First-principles data

According to CCSD(T)//ωB97X-D3(BJ), the gas-phase ion-pair formation e⁻ + GaCl3(NHMe2) → GaCl2(NHMe2)⁺ + Cl⁻ + e⁻ (remark: not checked against measurements) has a thermochemical onset at 0 K of 7.41 eV.
At the PBE0-D3(BJ)//ωB97X-D3(BJ) level, the gas-phase dissociative ionization e⁻ + CrCp(OH) → CrCp⁺ + OH + 2 e⁻ (remark: not checked against measurements) shows a thermochemical onset at 0 K of 10.62 eV.
According to PBE0-D3(BJ)//ωB97X-D3(BJ), the gas-phase ion-pair formation e⁻ + WCl5(py) → WCl5⁻ + pyridine⁺ + e⁻ (py: pyridine) (remark: not checked against measurements) has a thermochemical onset at 0 K of 6.95 eV.
According to B2GP-PLYP-D3(BJ)//ωB97X-D3(BJ), the gas-phase dissociative ionization e⁻ + HfF3(NMe2) → HfF3 + NMe2⁺ (rearranged) + 2 e⁻ (remark: not checked against measurements) has a thermochemical onset at 0 K of 9.93 eV.
At the CCSD(T)//ωB97X-D3(BJ) level, the gas-phase dissociative electron attachment e⁻ + AsMe2(OiPr) → AsMe(OiPr)⁻ + CH3 (remark: not checked against measurements) shows a thermochemical onset at 0 K of 1.88 eV.
According to r2SCAN-D4//ωB97X-D3(BJ), the gas-phase dissociative electron attachment e⁻ + ScCl3(NMe3) → ScCl3⁻ + NMe3 (remark: not checked against measurements) has a thermochemical onset at 0 K of -0.03 eV.
According to B2GP-PLYP-D3(BJ)//ωB97X-D3(BJ), the gas-phase dissociative electron attachment e⁻ + Hf(OMe)4(NMe3) → Hf(OMe)3(NMe3)⁻ + OCH3 (remark: not checked against measurements) has a thermochemical onset at 0 K of 5.33 eV.
According to r2SCAN-D4//ωB97X-D3(BJ), the gas-phase dissociative electron attachment e⁻ + La(OAc)3 → La(OAc)2 + OAc⁻ (remark: not checked against measurements) has a thermochemical onset at 0 K of 2.67 eV.
According to CCSD(T)//ωB97X-D3(BJ), the gas-phase ion-pair formation e⁻ + InH(NMe2)2 → In(NMe2)2⁺ + H⁻ + e⁻ (remark: not checked against measurements; a ground state's spin is unsure) has a thermochemical onset at 0 K of 8.63 eV.
At the ωB97M-V//ωB97X-D3(BJ) level, the gas-phase dissociative ionization e⁻ + Pt(CO)3(CNMe) → Pt(CO)3 + CNMe⁺ + 2 e⁻ (CNMe: methyl isocyanide) (remark: not checked against measurements) shows a thermochemical onset at 0 K of 12.22 eV.
At the ωB97M-V//ωB97X-D3(BJ) level, the gas-phase dissociative electron attachment e⁻ + SeMe(NEt2) → SeMe + NEt2⁻ (remark: not checked against measurements) shows a thermochemical onset at 0 K of 1.29 eV.
At the CCSD(T)//ωB97X-D3(BJ) level, the gas-phase dissociative electron attachment e⁻ + SiF3(StBu) → SiF3⁻ + StBu (remark: not checked against measurements) shows a thermochemical onset at 0 K of 1.71 eV.
At the B2GP-PLYP-D3(BJ)//ωB97X-D3(BJ) level, the gas-phase dissociative ionization e⁻ + Mg(OH)(acac) → Mg(acac) + OH⁺ + 2 e⁻ (acac: acetylacetonato) (remark: not checked against measurements) shows a thermochemical onset at 0 K of 17.81 eV.
According to r2SCAN-D4//ωB97X-D3(BJ), the gas-phase dissociative electron attachment e⁻ + TiCl4(py) → TiCl3(py)⁻ + Cl (py: pyridine) (remark: not checked against measurements) has a thermochemical onset at 0 K of 1.73 eV.
According to B2GP-PLYP-D3(BJ)//ωB97X-D3(BJ), the gas-phase dissociative ionization e⁻ + SbMe2(OSiMe3) → SbMe2 + OSiMe3⁺ (rearranged) + 2 e⁻ (remark: not checked against measurements) has a thermochemical onset at 0 K of 9.71 eV.
According to ωB97M-V//ωB97X-D3(BJ), the gas-phase dissociative electron attachment e⁻ + RhCp(vtms) → RhCp⁻ + SiMe3(vinyl) (vtms: vinyltrimethylsilane) (remark: not checked against measurements) has a thermochemical onset at 0 K of 1.60 eV.